{"compound": "HfSeS", "space_group": "P3m1", "method": "r2SCAN+rVV10 and r2SCAN", "mean polar LO phonon energy [meV]": 28}
{"compound": "samarium oxysulfide (Sm2O2S)", "space_group": "P-3m1", "method": "DFT (r2SCAN)", "mean polar LO phonon energy [meV]": 57}
{"compound": "molybdenum dibromide dioxide (MoO2Br2)", "space_group": "Cc", "method": "r2SCAN+rVV10 and r2SCAN", "mean polar LO phonon energy [meV]": 64}
{"compound": "barium copper sulfide (Ba2Cu2S3)", "space_group": "C2/m", "method": "r2SCAN+rVV10 and r2SCAN", "mean polar LO phonon energy [meV]": 27}